First-principles data

Within PET-OMat-S (machine-learned potential), AgInGeTe3S (P1, triclinic) is found to have a transverse elastic wave velocity in the polycrystal of 1.471 km s⁻¹ and a Debye temperature from elastic constants of 152.2 K. CsGeAs (P3m1, trigonal) was studied in GGA-PBEsol (remark: doubtful), where its average high-frequency dielectric constant equals 16.13 and its n_∞ (orientational average) equals 4.016. Within r²SCAN, Ca3MgO4 (Cmmm, orthorhombic) (remark: without LO-TO splitting) is found to have a highest Γ-point phonon frequency of 536 1/cm. Within SOGGA11, AlBN2 (R3m, rhombohedral) ((0001) in-plane biaxial strain of +2%) is found to have a V/N of 8 Å³ per atom. Within GGA-PBEsol, ZrTiAg2Cu2In2 (P-4m2) (on the lattice of ZrTiPd2Cu2In2) is found to have a basal-plane ρ_e-ph at 300 K of 21.79 μΩ-cm, a c-axis resistivity due to electron-phonon scattering at 300 K of 20.77 μΩ-cm, an electron-phonon coupling constant λ of 0.313 and a mean free path of electrons at 300 K of 6.441 nm. Within MACE-MPA-0 (machine-learned potential), Cs2TeBr3Cl3 (Cm, monoclinic) (remark: without LO-TO splitting) is found to have a highest Γ-point phonon frequency of 242 1/cm. TaTiNb4Si4 (P4/m, tetragonal) was studied in PET-OMat-S (machine-learned potential), where its V/N equals 16 Å³ per atom. Within LDA, YRhCuSi2 (I-4m2) is found to have a density of states within about 0.2 eV of the Fermi energy of 0.578 states/eV per atom.